{"compound": "4H-silicon carbide", "system": "Au substitutional on C (AuC), on the 2b site with 4 Si neighbours at a mean 1.88 Å", "method": "hybrid DFT (HSE06)", "PL FWHM (300 K, hole capture, initial charge +1) [eV]": 0.37}
{"compound": "a-Si3N4", "system": "reaction Si-N + H2S → Si-SH + H-N of one molecule with one Si-N bond, at one 1.78 Å bond picked for a low transition state, with the attacked Si bonded to 4 N, and the leaving N to 3 Si at angles of 116° and 125° to the bond", "method": "rev-vdW-DF2 on r²SCAN+rVV10 geometries", "remark": "the same calculation in r2SCAN+rVV10 missed its lab check on reaction energies; a learned potential made the glass; other bonds change too; the molecule splits at another bond first; the attacked bond doesn't fully break", "E(product) − E(empty glass) − E(free molecule) [eV]": 2.51}
{"compound": "PF3 on the mixed aluminum/cobalt-terminated CoAl (110) surface", "method": "rev-vdW-DF2", "shortest interfacial P–Co bond, adsorbate P to surface Co [Å]": 2.04, "d(F–P) in the adsorbate [Å]": 1.59}
{"compound": "polar orthorhombic (Pca21) ZrO2 with Sc on 6.25% of the cation sites and compensating vacancies on 1.56% of the O sites", "system": "(111) film at -2% biaxial strain, one quasi-random Zr30Sc2O63 cell", "method": "DFT (r2SCAN)", "remark": "not checked against measurements", "lattice constant a [Å]": 5.226, "b lattice parameter [Å]": 5.032, "c lattice parameter [Å]": 5.085}
{"compound": "β-ZrF4 (-111) facet", "system": "reaction Zr* + 4 F* + SiI4(g) → Zr vacancy + ZrF3I(g) + SiFI3(g) at a top Zr atom (originally bonded to 6 F), 1.80 nm² cell", "method": "ωB97M-V//r²SCAN+rVV10", "remark": "r2SCAN+rVV10 missed its lab check on which materials etch", "overall reaction energy per atom removed [eV]": 2.52}
{"compound": "alpha-quartz SiO2", "space_group": "P3221", "system": "Hf on Si's site next to interstitial H, charge 0, spin 1/2, about C1 symmetry, nucleus: O with 2 Si at 1.61 Å, 2.53 Å from the atom with the most spin", "method": "r²SCAN on HSE06 geometries", "remark": "this charge is never the stable one; in a test radical the isotropic part was over 25% off the all-electron value", "isotropic part of the ¹⁷O hyperfine tensor [MHz]": -4.94, "¹⁷O anisotropic HFCC A_aniso (A∥ = A_iso + 2A_aniso) [MHz]": -3.19}
{"compound": "electron-impact ion-pair formation from gas-phase SbCl3(NH3) giving SbCl2(NH3)⁺ and Cl⁻", "method": "r²SCAN-D4//ωB97X-D3(BJ)", "remark": "not checked against measurements", "reaction threshold energy from thermochemistry at 0 K [eV]": 6.43}
{"compound": "gas-phase dissociation BMe(OH2)⁺ → BMe + H2O⁺", "method": "ωB97M-V//ωB97X-D3(BJ)", "remark": "not checked against measurements", "fragmentation energy at 0 K [eV]": 6.15}
{"compound": "gas-phase dissociation Mo(CO)4(PMe3) → Mo(CO)4 + PMe3", "method": "ωB97M-V//ωB97X-D3(BJ)", "remark": "not checked against measurements", "bond dissociation energy (BDE) at 0 K [eV]": 1.80}
{"compound": "hydroxylated α-Al2O3(0001) surface (15.3 bridging OH nm⁻²)", "system": "reaction O-H* + SiCl4 → O-SiCl3* + HCl (first ligand exchange), 1.37 nm² cell", "method": "transition-state theory on HSE06-D3(BJ)//r²SCAN+rVV10", "remark": "r2SCAN+rVV10 missed its lab check on barriers", "base-10 logarithm of the rate constant (s⁻¹) at 300 °C, with the adsorbed state as the initial state": 5.3, "base-10 logarithm of the rate constant (s⁻¹) at 400 °C, with the adsorbed state as the initial state": 6.2}
{"compound": "amorphous phase of In-Ga-Zn-O with 5:1:3 cation stoichiometry", "system": "O atom (bonded to 3 In and 2 Zn; 3.04 Å from the defect) at interstitial H (charge +1; as a hydroxyl; nearest metals In at 2.5 Å, In at 2.6 Å, In at 2.7 Å, In at 2.7 Å and In at 3.0 Å)", "method": "HSE06 on r²SCAN geometries", "remark": "such values missed their lab check; a learned potential made the glass", "¹⁷O quadrupole coupling C_Q (eQV_zz/h) [MHz]": 1.37}
{"compound": "gas-phase reaction HfCp2Cl2 + cyclo[OSiH2OSiH2] → Hf(OSiH2OSiH2Cl)Cp2Cl", "system": "second reactant: a molecular model of a siloxane ring of two Si; surface modeled: silica", "method": "transition-state theory with Eckart tunneling on PBE0-D3(BJ)//ωB97X-D3(BJ)", "remark": "not checked against measurements; overstated, as the saddle lies below the reactants", "log10 k at 100 °C (high-pressure limit, k in cm³ molecule⁻¹ s⁻¹)": -13.3, "log10 k at 200 °C (high-pressure limit, k in cm³ molecule⁻¹ s⁻¹)": -13.8, "log10 k at 300 °C (high-pressure limit, k in cm³ molecule⁻¹ s⁻¹)": -14.1, "log10 k at 400 °C (high-pressure limit, k in cm³ molecule⁻¹ s⁻¹)": -14.2}
{"compound": "gas-phase dissociative ionization e⁻ + AlMe3(NMe3) → AlMe2(NMe3) + CH3⁺ + 2 e⁻", "method": "ωB97M-V//ωB97X-D3(BJ)", "remark": "not checked against measurements", "reaction threshold energy from thermochemistry at 0 K [eV]": 13.58}
{"compound": "gaseous Ag(PMe3)", "system": "name: (trimethylphosphine)silver", "method": "binary-encounter-Bethe (BEB) theory on Hartree-Fock orbitals with an ωB97M-V threshold", "remark": "not checked against measurements; Hartree-Fock's electronic state may differ from DFT's", "Maxwellian-averaged ionization rate coefficient at an electron temperature of 2 eV [m³/s]": 4.1e-15, "Maxwellian-averaged ionization rate coefficient at an electron temperature of 3 eV [m³/s]": 1.3e-14, "Maxwellian-averaged ionization rate coefficient at an electron temperature of 5 eV [m³/s]": 4.4e-14, "Maxwellian-averaged ionization rate coefficient at an electron temperature of 10 eV [m³/s]": 1.5e-13}
{"compound": "InGaZnO4", "space_group": "P2/m", "system": "S on O's site, with its cations ordered, on the O site with 1 Ga + 3 In neighbours at a mean 2.15 Å, net spin 1 μB at charge +1 and 0 μB at charge 0, in a metastable form at charge +1", "method": "DFT (r2SCAN)", "remark": "one charge is never the lowest (negative U); one charge would lose its carrier to a band; from an extrapolated curve; such values missed their lab check", "Franck–Condon shift dFC in charge state +1, from the geometry of charge state 0 [eV]": 0.30, "Huang–Rhys factor S for relaxation in charge state +1 from the geometry of charge state 0": 5.9}
{"compound": "gaseous SiF3(NEt2)", "system": "name: (diethylamino)trifluorosilane", "method": "ωB97X-D3(BJ)", "zero-point energy [eV]": 4.095}